Computed values

According to ωB97X-D3(BJ), gaseous [(CuI)2]⁻ (doublet, rearranged, anion of: copper monoiodide dimer) has a least positive Hirshfeld partial charge among the copper atoms of -0.21 e, a most positive Hirshfeld charge on a single Cu atom of 0.09 e, a least positive Hirshfeld partial charge among the iodine atoms of -0.51 e, a most positive Hirshfeld charge on a single I atom of -0.37 e, a lowest Hirshfeld spin population (Nα − Nβ) on one Cu atom of 0.08 and a maximum Hirshfeld net spin (α − β) at any one copper centre of 0.80.